DFT results

Bi2AlGaO6 (Cm) | DFT (PBEsol) (remark: doubtful: the cell and its end members may not have kept one structure) | mixing energy relative to BiGaO3 and BiAlO3 in the Cm structure 4.520 meV atom⁻¹